Simulation summary

Compound  Space group  System  Method  Result  experimental value
orthorhombic SrNiGeZn2  Cmcm, no. 63  -  PBEsol+DMFT  largest lasting moment of a d shell in the paramagnet 0.049 μB; largest instantaneous moment of a d shell 0.879 μB; mass enhancement of the quasiparticles 1.109  -
monoclinic PtAu2  C2/m, no. 12  uniaxially strained by +2.4% along [100]  EAM (force field)  energy relative to the unstrained cell 2.504 meV/atom; uniaxial stress, positive in tension 2.092 GPa  -
orthorhombic Cu2GeS3  Imm2, no. 44  -  PET-MAD-S 1.6 (machine-learned potential)  mean lattice thermal conductivity at 300 K 6.026 W/(m K); mean lattice thermal conductivity at 300 K with a single isotope of each element 6.078 W/(m K)  Cu2GeS3 (phase not stated): thermal conductivity = 1.2 W/(m K) (300 K, with excess Ge)
BeCdO2  I-42d  -  hybrid DFT (HSE06)  calculated band gap 2.89 eV  -